hafnium tantalum oxide (HfTa3O6) in No. 148 by r2SCAN => calculated energy band gap 1.4 eV
yttrium ruthenium antimonide (YRu2Sb) in No. 225 by r2SCAN => modulus of elasticity in shear 89 GPa, Young's modulus (Y) 227 GPa
vanadium nitride (V4N5) in No. 194 by PBEsol => V/N 8 Å³ per atom
cobalt gold aluminum oxide (CoAu2AlO4) in No. 10 by r2SCAN => V/N 11 Å³ per atom
lanthanum boride (La2B5) in No. 14 by r2SCAN => V/N 14 Å³ per atom
double perovskite Ba2InTaO6 by r2SCAN => formation enthalpy -3.0 eV atom⁻¹
double perovskite Ca3WO6, temperature: 300 by HSE06 => lattice thermal conductivity along the c axis at 300 K (BTE, HSE06) 2.48 W/(m·K)
La2CuGe3 in P-6m2 by r2SCAN => V/N 23 Å³ per atom
Sr-Al compound SrAl4 in No. 139 by r2SCAN => modulus of elasticity in shear 33 GPa, Young's modulus (Y) 82 GPa
sphalerite (ZnS), temperature: 300, mass of: S, mass: 30.1 by Boltzmann equation in r²SCAN, with S's mass set to 30.1 => directionally averaged κL at 300 K from the r2SCAN phonon BTE with one element's mass altered 35.66 W/(m·K), phonon thermal conductivity κph in the highest-κ direction at 300 K, from the Boltzmann equation with r2SCAN and a modified mass for one element 35.66 W/(m·K), lattice thermal conductivity along the least conductive direction at 300 K (BTE, r2SCAN, one element's atomic mass modified) 35.66 W/(m·K), κ_lat anisotropy ratio (max/min) at 300 K from the r2SCAN phonon BTE with mass substitution on a single element 1.00, isotopically pure average lattice thermal conductivity at 300 K (r2SCAN, BTE, one element's mass changed) 40.35 W/(m·K), mean relative phonon linewidth at 300 K (BTE, r2SCAN, one element's mass changed) 1.54 %
cesium neodymium oxide (CsNdO2) in No. 194 by HSE06 (remark: 4f levels left out) => calculated energy band gap 4.3 eV
Hf4AlC2 in Cmcm by r2SCAN => V/N 16 Å³ per atom